Computed values

formula & symmetry & method & hole mass (in the ab plane) [m_e] & hole mass (along c) [m_e] \\
\hline
KBiF6 & P42/mcm & r²SCAN & 26 & 8.4 \\